Simulation summary

[DFT-r2SCAN] ordered In0.5Al0.5S0.75Se0.25, 2D form (remark: doubtful): hole effective mass m_h* harmonically averaged over directions = 3.340 m_0